When Na₄Cd₃Se₅ (Pnma) is calculated with r2SCAN+rVV10, the m*h,b is 0.73 m_e, the hole effective mass along the a axis is 1.5 m_e and the m*h,∥c is 3.6 m_e.
We ran r2SCAN+rVV10 on MgSnSb (P2₁/m) and found that its spectral position of the reflectivity minimum is 650 nm and its dip reflectivity R_dip is 47 %.
When NaTl₂Al₃F₁₂ (R3̄m) is calculated with r2SCAN, the VB1–VB2 splitting is 0.00 eV.
When C3H10ClNO3 (P212121) is calculated with r2SCAN+rVV10 shifted to the HSE06 gap, the direct absorption onset at α = 1 μm⁻¹ is 6.89 eV, the calculated absorption onset relative to the band gap is 0.07 eV, the direct absorption onset at α = 10 μm⁻¹ is 7.33 eV, the direct contribution to the absorption coefficient at 589 nm is 0.00 per μm and the η_max of an ideal 0.5 μm thick solar cell (direct transitions only) is 0.0 %.
When ZrNbAl₂ (Pnma) is calculated with r2SCAN, the absorption cross section per unit volume of a small sphere in water from 400 to 700 nm is 13 μm²/μm³ and the absorption cross section per unit volume of a small sphere in water from 700 to 1350 nm is 4.9 μm²/μm³.
We ran r2SCAN on SrRh₁₂B₆ (R3̄m) (remark: metallic, and in good metals electrons carry most of the heat) and found that its ratio of bulk modulus to shear modulus is 2.58, its speed of longitudinal sound waves is 5.94 km/s, its transverse sound velocity is 3.00 km/s, its mean sound velocity vm is 3.37 km/s, its T_Debye is 430 K and its minimum lattice thermal conductivity is 1.2 W m-1 K-1.
When Rh₆SiB₃ (P2₁/m) is calculated with r2SCAN, the spectral extent of optical hyperbolicity is 0.00 eV and the average interband contribution to Im(ε) in the 800–2500 nm range is 47.
When YPd₃Zn₉ (C2/m) is calculated with r2SCAN, the free-carrier plasma energy without interband screening is 4.51 eV, the smallest principal Drude plasma energy ħω_p is 4.02 eV, the lowest plasmon excitation energy is 12.52 eV, the quasi-static Q_LSPR (−ε1/ε2) at 633 nm is 1.2, the solar absorptivity of the opaque material is 27 % and the visible light transmittance of a 10 nm film is 35 %.
We ran r2SCAN on Sc₃NiRu₂Ga₃ (P6̄2m) and found that its reflectivity at 450 nm is 54 %, its reflectivity at 550 nm is 53 %, its reflectivity at 633 nm is 51 % and its reflectivity at 650 nm is 52 %.
We ran HSE06 on Ra₂AmSbO₆ (R3̄m) and found that its calculated bandgap energy is 2.7 eV.
We ran r2SCAN on FeCo₂Al₃ (P4/mmm) and found that its ε″ (interband, 0.5 eV) is 28, its ε″ (interband, 0.75 eV) is 25, its ε″ (interband, 1 eV) is 32, its ε″ (interband, 1.25 eV) is 30, its ε″ (interband, 1.5 eV) is 24 and its ε″ (interband, 2 eV) is 19.
When SrV2O6 (C2/m) is calculated with HSE06, the calculated bandgap energy is 4.0 eV.